Calculated properties

The (110) surface plane of UAu$_2$Al$_2$ (Cmme) (4.3 Å thick film) was studied in DFT-PBEsol (remark: not the ground state), where its average nearest-neighbour interatomic distance equals 2.656 Å, its vertical distance between the film's topmost and bottommost nuclei equals 2.983 Å and its minimum interatomic distance equals 2.565 Å.
Within DFT-r2SCAN, the (001) surface plane of Fe$_3$Ni$_8$ (C2/m) (8.6 Å thick film) is found to have an average nearest-neighbour interatomic distance of 2.422 Å, a vertical distance between the film's topmost and bottommost nuclei of 7.671 Å and a minimum interatomic distance of 2.377 Å.
Within DFT-r2SCAN, the (10$\bar{1}$0) surface plane of Ti$_3$In$_3$Al$_2$ (P$\bar{6}$2m) (6.4 Å thick film) is found to have an average nearest-neighbour interatomic distance of 2.780 Å, a vertical distance between the film's topmost and bottommost nuclei of 4.762 Å and a minimum interatomic distance of 2.673 Å.
The (010) surface of α-OsP4 (P21/c) (4.7 Å film) was studied in DFT-HSE06, where its average nearest-neighbour interatomic distance equals 2.218 Å, its vertical distance between the film's topmost and bottommost nuclei equals 4.170 Å and its minimum interatomic distance equals 2.204 Å.
The (11$\bar{2}$0) surface plane of Sc$_2$ZrN$_2$ (R$\bar{3}$m) (8.0 Å thick film) was studied in DFT-r2SCAN, where its average nearest-neighbour interatomic distance equals 2.120 Å, its vertical distance between the film's topmost and bottommost nuclei equals 6.489 Å and its minimum interatomic distance equals 2.019 Å.
The (010) surface of RbO3 (P21/c) (8.5 Å film) was studied in DFT-PBEsol, where its average nearest-neighbour interatomic distance equals 1.713 Å, its vertical distance between the film's topmost and bottommost nuclei equals 6.819 Å and its minimum interatomic distance equals 1.318 Å.
The (11-20) surface of Zr4InC2S (P-6m2) (5.0 Å film) was studied in DFT-r2SCAN, where its average nearest-neighbour interatomic distance equals 2.369 Å, its vertical distance between the film's topmost and bottommost nuclei equals 3.901 Å and its minimum interatomic distance equals 2.163 Å.
Within DFT-PBEsol, a (001) film of Ti2Nb (about 13 Å thick, with Ta for the outermost Ti) is found to have an average nearest-neighbour interatomic distance of 2.758 Å, a z$_{max}$ − z$_{min}$ of the atomic positions of 11.63 Å and a substituent–host nearest-neighbor distance in the film of 2.718 Å.
A (10-11) film of MgZr2 (about 14 Å thick, with Ca for the outermost Mg) was studied in DFT-PBEsol, where its average nearest-neighbour interatomic distance equals 3.005 Å, its z$_{max}$ − z$_{min}$ of the atomic positions equals 12.10 Å and its substituent–host nearest-neighbor distance in the film equals 3.397 Å.
Within DFT-PBEsol, the (010) surface plane of zirconium titanate (P2/c) (15.4 Å thick film) is found to have an average nearest-neighbour interatomic distance of 1.912 Å, a vertical distance between the film's topmost and bottommost nuclei of 14.71 Å and a minimum interatomic distance of 1.818 Å.
Within DFT-r2SCAN, the (11$\bar{2}$0) surface plane of ZnMoN$_2$ (P6$_3$/mmc) (7.2 Å thick film) is found to have an average nearest-neighbour interatomic distance of 1.921 Å, a vertical distance between the film's topmost and bottommost nuclei of 6.166 Å and a minimum interatomic distance of 1.867 Å.
A (100) surface slab of Pt$_2$Pd$_3$Zn$_2$ (around 13 Å in thickness, indices relative to the ordered structure's axes, outermost Pd exchanged for Ni) was studied in DFT-PBEsol, where its average nearest-neighbour interatomic distance equals 2.575 Å, its z$_{max}$ − z$_{min}$ of the atomic positions equals 11.65 Å and its substituent–host nearest-neighbor distance in the film equals 2.469 Å.
Within DFT-r2SCAN, the (100) surface of Ba3Au4 (Immm) (10.9 Å film) is found to have an average nearest-neighbour interatomic distance of 3.064 Å, a vertical distance between the film's topmost and bottommost nuclei of 8.968 Å and a minimum interatomic distance of 2.753 Å.
Within DFT-r2SCAN, the (11$\bar{2}$0) surface plane of MgLaPdAg (R3m) (9.3 Å thick film) is found to have an average nearest-neighbour interatomic distance of 2.783 Å, a vertical distance between the film's topmost and bottommost nuclei of 7.074 Å and a minimum interatomic distance of 2.592 Å.
The (10-10) surface of V2Mo3Cr4 (P-3m1) (3.6 Å film) was studied in DFT-r2SCAN, where its average nearest-neighbour interatomic distance equals 2.270 Å, its vertical distance between the film's topmost and bottommost nuclei equals 2.231 Å and its minimum interatomic distance equals 2.052 Å.
Within DFT-r2SCAN, the (100) surface plane of In$_5$P$_3$Sb$_2$ (C2) (14.5 Å thick film) is found to have an average nearest-neighbour interatomic distance of 2.623 Å, a vertical distance between the film's topmost and bottommost nuclei of 14.19 Å and a minimum interatomic distance of 2.541 Å.